- hexagonal gallium(III) nitride (GaN) (P6_3mc, no. 186), Mg on Ga's site at the threading edge (a-type) dislocation, Burgers vector 1/3⟨11-20⟩, line along [0001], glide plane (1-100), core structure: 5/7 ring, one defect per 10.4 Å of line: dielectric-dependent r2SCAN hybrid on r2SCAN geometries (remark: the same calculation in r2SCAN missed its lab check in Si; an atom probe ranks the edge and mixed cores the other way) dislocation binding energy (positive = attractive), EF at 51% of the gap above the VBM, charge 0 at the core and -1 in the bulk 1.03 eV
- hexagonal carborundum (SiC) (P6_3mc, no. 186), S on C's site at the Si core of the basal 30° Shockley partial, 4H polytype, Burgers vector 1/3⟨1-100⟩, line along ⟨11-20⟩, glide plane (0001), core structure: glide set, with its core atoms paired along the line, one defect per 12.3 Å of line: DFT (r2SCAN) (remark: this method missed its lab check in Si) defect–dislocation binding energy at EF = EV + 0.44 eV, positive for attraction 0.83 eV, defect–dislocation binding energy at EF = EV + 2.44 eV, positive for attraction 1.03 eV
- cubic gallium(III) arsenide (GaAs) (F-43m, no. 216), S on As's site at the perfect screw dislocation, Burgers vector 1/2⟨110⟩, line along ⟨110⟩, core structure: glide set, reconstructed with a double period, one defect per 16.0 Å of line: HSE06 on r2SCAN geometries (remark: the same calculation in r2SCAN missed its lab check in Si) defect–dislocation binding energy at EF = EV + 0.17 eV, positive for attraction 0.57 eV, defect–dislocation binding energy at EF = EV + 1.16 eV, positive for attraction 1.58 eV
- Ge (Fd-3m), interstitial Cl at the 90° Shockley partial, Burgers vector 1/6⟨112⟩, line along ⟨110⟩, glide plane (111), core structure: glide set, with the double-period reconstruction, one defect per 16.1 Å of line: HSE06 on r2SCAN geometries (remark: the same calculation in r2SCAN missed its lab check in Si; an electronic state is unsure) Eb to the dislocation (Eb > 0 attractive), EF at midgap, q_core = -1, q_bulk = +1 1.67 eV, segregation energy to the dislocation for charge state +1, sign chosen so that positive means attraction 1.60 eV